Computed values

## RuCu11 (space group C2/m)
PET-OMat-S (machine-learned potential) results
lowest optical phonon at the zone centre (negative if imaginary): 103.1 cm⁻¹

## BaAgGa<sub>6</sub> (space group P4/mmm, tetragonal)
PET-OMat-S (machine-learned potential) results
lowest optical phonon at the zone centre (negative if imaginary): 12.25 cm⁻¹